Computed values

[r2SCAN+rVV10] a free-standing (100) film of 6 cation layers cut from polar orthorhombic (Pca21) ZrO2, polar axis c, with 4 H2O taken up on each face per 26 Å² cell (remark: not checked against measurements; some molecules are loosely bound and turn easily; sensitive to the arrangement of H): mean cation Bader charge in cation layer 1 (counted from the face with the higher vacuum level) = 2.68 e, mean cation Bader charge in cation layer 2 (counted from the face with the higher vacuum level) = 2.68 e, mean cation Bader charge in cation layer 3 (counted from the face with the higher vacuum level) = 2.68 e, mean cation Bader charge in cation layer 4 (counted from the face with the higher vacuum level) = 2.68 e, mean cation Bader charge in cation layer 5 (counted from the face with the higher vacuum level) = 2.68 e, mean cation Bader charge in cation layer 6 (counted from the face with the higher vacuum level) = 2.70 e
[r2SCAN+rVV10] vacuum-separated Hf0.5Zr0.5O2 (001) slab containing 6 cation planes and constructed from the non-centrosymmetric orthorhombic structure (space group Pca2_1), polar axis along c, alternating Hf/Zr layers, uptake of 1 HF per 26 Å² on each face, face polarity labels taken from the as-cut slab (remark: not checked against measurements; the film left that phase as it relaxed, and what it became depends on the search): mean cation Bader charge in cation layer 1 (counted from the polarization's positive face) = 2.64 e, mean cation Bader charge in cation layer 2 (counted from the polarization's positive face) = 2.66 e, mean cation Bader charge in cation layer 3 (counted from the polarization's positive face) = 2.66 e, mean cation Bader charge in cation layer 4 (counted from the polarization's positive face) = 2.66 e, mean cation Bader charge in cation layer 5 (counted from the polarization's positive face) = 2.66 e, mean cation Bader charge in cation layer 6 (counted from the polarization's positive face) = 2.64 e
[r2SCAN+rVV10] freestanding (100)-oriented monoclinic HfO2 (P21/c) thin film with a thickness of 6 cation layers, surface excess of 2 O per 27 Å² on each side, as peroxo species (remark: not checked against measurements): mean cation Bader charge in cation layer 1 (counted from the surface, mean of both faces) = 2.59 e, mean cation Bader charge in cation layer 2 (counted from the surface, mean of both faces) = 2.65 e, mean cation Bader charge in cation layer 3 (counted from the surface, mean of both faces) = 2.65 e